Compound	Symmetry	System	Functional	Remark	Result
La3Zn2Sn2	Immm	neutral La vacancy (V(La)) (7-fold site), supercell of 35 atoms	r2SCAN+D3(BJ)	-	D(E) averaged from about 0.4 eV below to about 0.4 eV above EF 0.718 states/eV per atom
ilmenite nickel(II) titanate	-	As atom occupying a Ni lattice site (As(Ni)), sublattice concentration 1/8	HSE	not the ground state	total spin magnetic moment of the cell 13 μ_B; largest on-site spin moment 1.731 μ_B